{"compound": "Ca2BiSbO6", "space_group": "C2/m", "method": "DFT (PBEsol)", "ΔEf [eV/atom]": -2.15}
{"compound": "NaGaAs", "space_group": "C2/m", "method": "DFT (LDA)", "remark": "doubtful: it includes the strain energy of another functional's geometry", "ΔEf [eV/atom]": -0.38}